We ran r²SCAN on interstitial P in cubic Co3S4 (cobalt sulfide) (space group Fd-3m) and found that its change of the cell's net moment with one P atom added is 0.78 μB.

We ran r²SCAN on interstitial P in hexagonal Hf5Si3N (space group P63/mcm) and found that its change of the cell's net moment with one P atom added is 0.00 μB.